DFT results

AcFeO$_{3}$ (space group Imma, orthorhombic) by r2SCAN+U => electron density of states mass 15 m_e, effective density of conduction states at 300 K 1.5e+21 per cm³, distance to the next conduction band of its spin 0.00 eV, hole mass 0.96 m_e, hole density of states mass 3.5 m_e, effective density of valence states at 300 K 1.6e+20 per cm³
PdZrF$_{6}$ (space group R-3, rhombohedral) by r2SCAN => electron density of states mass 25 m_e, effective density of conduction states at 300 K 3e+21 per cm³, distance to the next conduction band of its spin 0.01 eV, hole mass 13 m_e, hole density of states mass 14 m_e, effective density of valence states at 300 K 1.3e+21 per cm³
Sc$_{2}$GeO$_{5}$ (space group C2/c, monoclinic) by r2SCAN => electron density of states mass 1.2 m_e, effective density of conduction states at 300 K 3.4e+19 per cm³, distance to the next conduction band 0.19 eV, hole mass 3.0 m_e, hole density of states mass 4.8 m_e, effective density of valence states at 300 K 2.7e+20 per cm³
Li$_{4}$Ca$_{3}$Ge$_{2}$N$_{6}$ (space group C2/m, monoclinic) by r2SCAN => electron density of states mass 1.8 m_e, effective density of conduction states at 300 K 5.8e+19 per cm³, distance to the next conduction band 0.75 eV, hole mass 1.1 m_e, hole density of states mass 2.0 m_e, effective density of valence states at 300 K 7.3e+19 per cm³